Formula & Symmetry & Theory & Result \\
\hline
tetragonal RuIr8 & I4/mmm & PBEsol & stiffness matrix element C33 643.9 GPa; stiffness matrix element C44 292.4 GPa; Poisson's ratio from the Hill-averaged bulk and shear moduli 0.234; longitudinal wave velocity of the polycrystalline aggregate 5.750 km s⁻¹; v_t (polycrystal) 3.389 km s⁻¹; θ_D from elastic constants 464.3 K \\
tetragonal La2Ir2Pt2P3 & I-4m2 & PBEsol & stiffness matrix element C33 285.4 GPa; stiffness matrix element C44 69.07 GPa; Poisson's ratio from the Hill-averaged bulk and shear moduli 0.304; longitudinal wave velocity of the polycrystalline aggregate 4.854 km s⁻¹; v_t (polycrystal) 2.577 km s⁻¹; θ_D from elastic constants 328.0 K \\
tetragonal Sc2HfP2 & P4/mbm & PBEsol & stiffness matrix element C33 194.8 GPa; stiffness matrix element C44 84.32 GPa; Poisson's ratio from the Hill-averaged bulk and shear moduli 0.214; longitudinal wave velocity of the polycrystalline aggregate 5.940 km s⁻¹; v_t (polycrystal) 3.581 km s⁻¹; θ_D from elastic constants 456.8 K \\
tetragonal SrPd2As4 & I4/mmm & PBEsol & stiffness matrix element C33 115.5 GPa; stiffness matrix element C44 2.84 GPa; highest phonon frequency at q = 0 for the cell used in the calculation 277.0 cm^-1; Poisson's ratio from the Hill-averaged bulk and shear moduli 0.435; longitudinal wave velocity of the polycrystalline aggregate 3.881 km s⁻¹; v_t (polycrystal) 1.314 km s⁻¹ \\
tetragonal MoNi4 & I4/m & r2SCAN & stiffness matrix element C33 328.2 GPa; stiffness matrix element C44 142.3 GPa; Poisson's ratio from the Hill-averaged bulk and shear moduli 0.327; longitudinal wave velocity of the polycrystalline aggregate 6.251 km s⁻¹; v_t (polycrystal) 3.172 km s⁻¹; θ_D from elastic constants 471.3 K \\
hexagonal Ca2RhAl3 & P6_3/mmc & PBEsol & stiffness matrix element C33 170.9 GPa; stiffness matrix element C44 55.30 GPa; Poisson's ratio from the Hill-averaged bulk and shear moduli 0.232; longitudinal wave velocity of the polycrystalline aggregate 6.163 km s⁻¹; v_t (polycrystal) 3.639 km s⁻¹; θ_D from elastic constants 447.4 K \\
tetragonal Zr2TaGe2 & P4/mbm & r2SCAN & stiffness matrix element C33 232.3 GPa; stiffness matrix element C44 116.9 GPa; Poisson's ratio from the Hill-averaged bulk and shear moduli 0.235; longitudinal wave velocity of the polycrystalline aggregate 5.614 km s⁻¹; v_t (polycrystal) 3.303 km s⁻¹; θ_D from elastic constants 413.0 K \\
La4PSe2S & I4/mmm & PBEsol & stiffness matrix element C33 197.7 GPa; stiffness matrix element C44 24.07 GPa; highest phonon frequency at q = 0 for the cell used in the calculation 244.1 cm^-1; mixing energy relative to La4PSe3 and La4PS3 in the I4/mmm structure 12.28 meV per atom; Poisson's ratio from the Hill-averaged bulk and shear moduli 0.277; longitudinal wave velocity of the polycrystalline aggregate 4.750 km s⁻¹ \\
tetragonal Mg2ZnCdS3Se & P4/mmm & PBEsol & stiffness matrix element C33 148.5 GPa; stiffness matrix element C44 42.26 GPa; highest phonon frequency at q = 0 for the cell used in the calculation 279.0 cm^-1; Poisson's ratio from the Hill-averaged bulk and shear moduli 0.265; longitudinal wave velocity of the polycrystalline aggregate 5.581 km s⁻¹; v_t (polycrystal) 3.157 km s⁻¹ \\
tetragonal Ca5AuZn4 & P4/mmm & vdW-DF-C09 & stiffness matrix element C33 57.86 GPa; stiffness matrix element C44 37.72 GPa; Poisson's ratio from the Hill-averaged bulk and shear moduli 0.267 \\
tetragonal La5PtZn4 & P4/mmm & PBEsol & stiffness matrix element C33 76.57 GPa; stiffness matrix element C44 21.36 GPa; Poisson's ratio from the Hill-averaged bulk and shear moduli 0.336; longitudinal wave velocity of the polycrystalline aggregate 3.366 km s⁻¹; v_t (polycrystal) 1.672 km s⁻¹; θ_D from elastic constants 191.4 K \\
Sc3Pd2Al3Si & P-62m & PBEsol & stiffness matrix element C33 146.6 GPa; stiffness matrix element C44 68.65 GPa; Poisson's ratio from the Hill-averaged bulk and shear moduli 0.273; longitudinal wave velocity of the polycrystalline aggregate 6.220 km s⁻¹; v_t (polycrystal) 3.478 km s⁻¹; θ_D from elastic constants 446.4 K \\
rhombohedral Sc6IrO12 & R-3 & PBEsol & stiffness matrix element C33 298.7 GPa; stiffness matrix element C44 90.82 GPa; maximum local spin moment 1.268 μ_B; Poisson's ratio from the Hill-averaged bulk and shear moduli 0.316; longitudinal wave velocity of the polycrystalline aggregate 7.253 km s⁻¹; v_t (polycrystal) 3.761 km s⁻¹ \\
Ru4GeSi3 & P4/mmm & PBEsol & stiffness matrix element C33 481.1 GPa; stiffness matrix element C44 79.33 GPa; Poisson's ratio from the Hill-averaged bulk and shear moduli 0.318; longitudinal wave velocity of the polycrystalline aggregate 6.662 km s⁻¹; v_t (polycrystal) 3.444 km s⁻¹; θ_D from elastic constants 493.0 K \\
tetragonal V3Mo2Ru & P4/mmm & PBEsol & stiffness matrix element C33 441.7 GPa; stiffness matrix element C44 62.92 GPa; Poisson's ratio from the Hill-averaged bulk and shear moduli 0.340; longitudinal wave velocity of the polycrystalline aggregate 6.467 km s⁻¹; v_t (polycrystal) 3.183 km s⁻¹; θ_D from elastic constants 444.4 K \\
V2CoNi2Si4 & I4mm & r2SCAN & stiffness matrix element C33 281.4 GPa; stiffness matrix element C44 53.13 GPa; Poisson's ratio from the Hill-averaged bulk and shear moduli 0.359; longitudinal wave velocity of the polycrystalline aggregate 6.875 km s⁻¹; v_t (polycrystal) 3.225 km s⁻¹; θ_D from elastic constants 457.2 K \\
tetragonal ZnAl2SiAs4 & I-42m & LDA & stiffness matrix element C33 116.6 GPa; stiffness matrix element C44 57.67 GPa; Poisson's ratio from the Hill-averaged bulk and shear moduli 0.256; longitudinal wave velocity of the polycrystalline aggregate 5.625 km s⁻¹; v_t (polycrystal) 3.220 km s⁻¹; θ_D from elastic constants 382.5 K \\
tetragonal Mg2PdSn2 & I4_1/amd & PBEsol & stiffness matrix element C33 81.13 GPa; stiffness matrix element C44 45.34 GPa; Poisson's ratio from the Hill-averaged bulk and shear moduli 0.318; longitudinal wave velocity of the polycrystalline aggregate 4.211 km s⁻¹; v_t (polycrystal) 2.175 km s⁻¹; θ_D from elastic constants 261.9 K \\
tetragonal Ba4AsP & P4/mmm & PBEsol & stiffness matrix element C33 56.80 GPa; stiffness matrix element C44 6.26 GPa; Poisson's ratio from the Hill-averaged bulk and shear moduli 0.349; longitudinal wave velocity of the polycrystalline aggregate 3.016 km s⁻¹; v_t (polycrystal) 1.453 km s⁻¹; θ_D from elastic constants 145.9 K \\
tetragonal FeRhSe2 & P-4m2 & r2SCAN+D3(BJ) & stiffness matrix element C33 39.92 GPa; stiffness matrix element C44 13.36 GPa; Poisson's ratio from the Hill-averaged bulk and shear moduli 0.251 \\
tetragonal Mg5LaAg4 & P4/mmm & PBEsol & stiffness matrix element C33 81.35 GPa; stiffness matrix element C44 46.27 GPa; Poisson's ratio from the Hill-averaged bulk and shear moduli 0.289; longitudinal wave velocity of the polycrystalline aggregate 4.101 km s⁻¹; v_t (polycrystal) 2.233 km s⁻¹; θ_D from elastic constants 273.9 K \\
Ti3MoRh2 & P-3m1 & PBEsol & stiffness matrix element C33 313.3 GPa; stiffness matrix element C44 103.8 GPa; Poisson's ratio from the Hill-averaged bulk and shear moduli 0.312; longitudinal wave velocity of the polycrystalline aggregate 6.229 km s⁻¹; v_t (polycrystal) 3.255 km s⁻¹; θ_D from elastic constants 444.0 K \\
rhombohedral BaSb2B2O7 & R32 & PBEsol & stiffness matrix element C33 98.08 GPa; stiffness matrix element C44 15.16 GPa; Poisson's ratio from the Hill-averaged bulk and shear moduli 0.391; longitudinal wave velocity of the polycrystalline aggregate 4.555 km s⁻¹; v_t (polycrystal) 1.927 km s⁻¹; θ_D from elastic constants 271.3 K \\
tetragonal AgCdHgBSe4 & I-4 & r2SCAN & stiffness matrix element C33 78.88 GPa; stiffness matrix element C44 22.65 GPa; mixing energy relative to AgHg2BSe4 and AgCd2BSe4 in the I-4 structure -2.733 meV per atom; Poisson's ratio from the Hill-averaged bulk and shear moduli 0.360; longitudinal wave velocity of the polycrystalline aggregate 3.662 km s⁻¹; v_t (polycrystal) 1.711 km s⁻¹ \\